Computed values

1. triclinic ZnGaAlSeS2Te (#1): GGA-PBEsol elastic Debye temperature θD 278.2 K
2. tetragonal MgLu2Zn (#123): HSE elastic Debye temperature θD 209.5 K
3. orthorhombic TaWZr2C4 (#25): GGA-PBEsol elastic Debye temperature θD 397.6 K
4. Lu2In3Ga3N8 (P3m1): GGA-PBEsol elastic Debye temperature θD 376.0 K
5. trigonal RbCsZn2P2 (#164): GGA-PBEsol elastic Debye temperature θD 276.0 K
6. In3Ga3SbAs5 (Pmm2): PET-OMAD-S (machine-learned potential) elastic Debye temperature θD 249.3 K
7. tetragonal CrCu2ScN (#123): r²SCAN (remark: doubtful) elastic Debye temperature θD 365.1 K
8. monoclinic Sr2MgIn3 (#8): GGA-PBEsol elastic Debye temperature θD 229.8 K
9. orthorhombic LuZr3N4 (#65): GGA-PBEsol elastic Debye temperature θD 628.7 K
10. tetragonal WRh (#123): GGA-PBEsol elastic Debye temperature θD 439.0 K
11. cubic K2TaBiO6 (#225): DFT-LDA elastic Debye temperature θD 541.3 K
12. orthorhombic Ga5Al3Sb8 (#38): PET-OMAD-S (machine-learned potential) elastic Debye temperature θD 250.8 K
13. orthorhombic Sn2Pb2CGe3 (#25): r²SCAN elastic Debye temperature θD 226.7 K
14. rhombohedral Y2TeS (#160): r²SCAN elastic Debye temperature θD 333.9 K
15. orthorhombic CSi11 (#25): PET-OMAD-S (machine-learned potential) elastic Debye temperature θD 604.8 K
16. orthorhombic Ti3MoSi2Ge2 (#25): GGA-PBEsol elastic Debye temperature θD 466.0 K
17. orthorhombic Rb2Na2MgZn3P4 (#42): PET-OMAD-S (machine-learned potential) elastic Debye temperature θD 246.5 K
18. orthorhombic TaTiMn (#74): GGA-PBEsol (remark: doubtful: it relaxed to a cell whose proportions differ from the given one's by over 8%) elastic Debye temperature θD 377.9 K
19. Mg2Zn3SSe4 (R3m): GGA-PBEsol elastic Debye temperature θD 262.2 K
20. triclinic Na2YCuI5Br (#1): GGA-PBEsol elastic Debye temperature θD 110.3 K
21. orthorhombic Ga2AlAs3 (#21): PET-MAD-S 1.6+D3(BJ) (machine-learned potential) elastic Debye temperature θD 339.7 K
22. NbPdGa (P-6m2): GGA-PBEsol elastic Debye temperature θD 362.7 K
23. orthorhombic HfSnO4 (#31): GGA-PBEsol elastic Debye temperature θD 474.8 K
24. rhombohedral Ca4P2ClI (#166): GGA-PBEsol elastic Debye temperature θD 307.0 K
25. monoclinic Ta3WCN3 (#6): GGA-PBEsol elastic Debye temperature θD 617.1 K
26. tetragonal CuScSe2 (#123): GGA-PBEsol elastic Debye temperature θD 293.3 K
27. monoclinic InAlBAs3 (#8): PET-OMAD-S (machine-learned potential) elastic Debye temperature θD 342.1 K
28. trigonal RbScSe2 (#164): GGA-PBEsol elastic Debye temperature θD 261.3 K
29. ZnLaAg2 (R-3m): GGA-PBEsol elastic Debye temperature θD 213.2 K
30. hexagonal SrMgOTe (#186): vdW-DF2 elastic Debye temperature θD 266.5 K
31. Sr2HgAs2 (Cmc21): GGA-PBEsol elastic Debye temperature θD 218.0 K
32. V2MoAu (P4/mmm): HSEsol elastic Debye temperature θD 333.7 K